Computed values

LDA predicts that delta-titanium(II) hydride (remark: doubtful: the cell is unstable against strain in DFT) has an elastic stiffness c11 of 139.7 GPa, an elastic stiffness c12 of 175.8 GPa and an elastic stiffness c44 of -13.09 GPa.
GGA-PBE gives hexagonal Sc₂Mn₂N₃Cl₃ (P6̄m2, No. 187) a mass density of 3.572 g/cm3, an average nearest-neighbor distance ⟨dNN⟩ of 2.200 Å, a lattice parameter a of 3.577 Å, a c lattice constant of 14.61 Å and a mean distance between the scandium site and the 3 closest atoms of 2.183 Å.